Calculated properties

HSE03 predicts that orthorhombic AuCuS (Cmcm, orthorhombic) has a computed Eg^dir of 1.119 eV.
HSE06+D3 predicts that trigonal Hf2SnSSe5 (P3m1, trigonal) (-1% biaxial strain in the (0001) plane) has a computed Eg^dir of 1.758 eV, an orientationally averaged effective hole mass (harmonic average) of 0.282 mₑ, an E(ε) − E(0) of 2.498 meV atom⁻¹ and a half-trace of the in-plane stress tensor (compression negative) of -1.493 GPa.
HSE06 predicts that trigonal Be3Hg3SeTe5 (P3m1, trigonal) (+2% uniaxial strain along [0001], other dimensions held) has a computed Eg^dir of 0.245 eV.
HSE06 gives Mg2InVO6 (R3) a computed Eg^dir of 3.252 eV and an orientationally averaged effective hole mass (harmonic average) of 1.271 mₑ.